DFT results

Formula	Space group	System	Theory	Remark	Result	measured
LiBiO3	R-3c	-	SevenNet-0+D3(BJ) (machine-learned potential)	-	atomic volume 12.3 A^3/atom	-
Al3InN4	Pmmm	-	r²SCAN	-	atomic volume 9.5 A^3/atom	-
ordered Ga0.5Al0.5As	P3m1	substitutional germanium impurity at the aluminum site (Ge_{Al}) (site 2 of 3), doped with 8.33% germanium	WC	doubtful: the moment doesn't fit the electron count, so bands are partly filled on this k-mesh	calculated ε(lowest unoccupied) − ε(highest occupied) 0.000 eV	-
rhombohedral Bi2Se3	R-3m	sheet, 2 layers	PBE+D3(BJ)	-	cleavage energy Ecl 0.42 J/m^2	-
TiVMnCo(110) surface	P4mm	film thickness 4.1 Å	GGA-PBE	-	magnetization M 0.12 Bohr magnetons per atom	-
RuFe2Ni	P4/mmm	-	GGA-PBE	-	magnetization M 1.70 Bohr magnetons per atom	-
bcc In(111) surface	-	film thickness 15.1 Å	GGA-PBE	-	calculated energy band gap 0.00 eV	bulk In (I4/mmm): band gap 0 eV (a metal, no gap)
ordered Sr0.5Ca0.5F2	R-3m	-	GGA-PBEsol	-	length of lattice vector a 3.960 Å; c 19.31 Å; density ρ 3.869 g/cc; ⟨dNN⟩ 2.374 Å; average distance d_avg from Sr to the 8 nearest atoms 2.462 Å	-
ordered Cd0.5Zn0.5S(11-20) surface	P3m1	film thickness 5.9 Å	PBE+D3	doubtful: it includes the strain energy of another functional's geometry	surface formation energy 0.66 J/m^2	-
B1 TaC(001) surface	-	film thickness 8.9 Å	r²SCAN	-	surface formation energy 1.64 J/m^2	TaC (phase not stated): mean surface energy 1.29 J/m² (1373 K)
zinc-blende BN(110) surface	-	film thickness 9.0 Å	r²SCAN	-	ionisation energy 6.91 eV	-
ScVSi2S2	P4mm	substitutional aluminum impurity at the silicon site (Al_{Si}), substitution level 1/8	GGA-PBEsol	-	length of lattice vector a 3.433 Å; c 7.668 Å; ⟨d⟩ from the doped site to its 8 NNs 2.630 Å; ΔV/V (per-atom volumes) 1.096 %	-
AlSb	R-3m	2D sheet, 2-layer-thick film	PBE+D3(BJ)	-	cleavage energy Ecl 0.71 J/m^2	-
ordered LiAgCl1.5Br0.5	R3m	-	GGA-PBEsol	-	length of lattice vector a 3.787 Å; c 37.25 Å; density ρ 4.478 g/cc; ⟨dNN⟩ 2.635 Å; shortest interatomic distance 2.574 Å	-
ordered Sn0.2Ge0.8S0.2Te0.8	Cm	neutral missing germanium atom (V_{Ge}) (next to 3 Te), 30-atom supercell, referenced to the pure elements	GGA-PBE	-	defect formation energy 0.41 eV	-
La2Pt3AuSnSi3	P1	-	PET-OMat-S (machine-learned potential)	-	ΔHf -0.88 eV atom⁻¹	-